Calculated properties

Within r2SCAN, the 14 non-hydroxyl O atoms (those within 4 Å of the defect) at an O vacancy holding two H (charge +2; as one H on metal and a hydroxyl; the missing O was bonded to 2 In and 1 Zn; nearest metals Zn at 1.9 Å, In at 2.0 Å, In at 2.0 Å, In at 3.2 Å and Zn at 3.9 Å) in amorphous indium-zinc oxide (1:2 In:Zn) (remark: not checked against measurements; a learned potential made the glass; without the cell's charged background, about 0.2 eV higher per unit of positive charge) is found to have an average initial-state O 1s core-level binding energy shift relative to the same atoms in the defect-free structure of 0.12 eV. Within HSE06 ΔSCF on r2SCAN+rVV10 geometries, a surface O atom (bonded to 2 Si, and to Zr of the adsorbate; 0.6 Å below the adsorbate-free surface's top heavy atom) beside intact adsorbed ZrCp(NMe2)3 on dried amorphous SiO2, with strained, exposed Si and 1.4 free OH per nm² (coverage 0.69 per nm²) (remark: its lab check passed, but had no case like this; one small patch, and a learned potential made the glass; the surface is metastable, as it has a lower form; partly dissociated, with a bond stretched by over 18%; at best metastable, as a reacted form is lower) is found to have a BE(O 1s) relative to E_vac of the surface prior to adsorption (single-line experimental calibration) of 537.07 eV and an O 1s relative binding energy (substrate line set to zero) of -1.09 eV. An In atom (bonded to 6 O; 3.07 Å from the defect) at an O vacancy with one H 3.5 Å away (charge -1; as H on metal; the missing O was bonded to 1 In and 2 Ga; the metals nearest to the vacant site are In at 1.5 Å, Ga at 1.7 Å, In at 2.6 Å, Ga at 2.9 Å and Ga at 3.2 Å) in a-InGaZnO (In:Ga:Zn = 1:2:1) was studied in r2SCAN (remark: such values missed their lab check, which had only other elements; a learned potential made the glass; metals trap two of the electrons, and in HSE06 such forms are almost never as stable as charge +1), where its quadrupole coupling constant C_Q of ¹¹⁵In equals 218 MHz and its EFG asymmetry parameter η equals 0.58. The reaction SiH4(g) → SiH3* + H* (dissociative adsorption; SiH3 goes to the As atom and H to the In atom) at a threefold atom at the trench's edge and the dimer atom that it bears (bare In and bare As) on clean InAs(001)(2×4)-β2 (surface supercell of 2.96 nm²) was studied in HSE06-D3(BJ)//r2SCAN+rVV10 (remark: r2SCAN+rVV10 missed its lab check on barriers), where its Ea from the adsorbed state equals 1.26 eV, its apparent activation energy (TS relative to the separated reactants) equals 0.76 eV, its barrier for the reverse reaction equals 1.37 eV and its overall energy barrier (largest rise from any state to a later one) equals 1.26 eV.